Simulation summary

Calculations on Hg2Be2SeTe3 (P3m1) (biaxial ε_∥ = +0.8%, (10-10) plane) with r2SCAN-L yield a calculated band gap of 0.0 eV. With vdW-DF3-opt2, we obtain for C4H6I2N2Zn (Cmcm) a calculated smallest direct gap of 3.647 eV. Calculations on Fe4Al (I4/m) with AM05 yield a magnetic moment of 1.7 μB per atom. Calculations on Sc5Ni (C2/m) (P = 2 GPa) with r²SCAN yield a volume of 21 Å³ per atom.